Simulation summary

| compound | symmetry | method | V/N [Å³ per atom] |
|---|---|---|---|
| Cs3ClBr2 | P-3m1, #164 | rSCAN | 47 |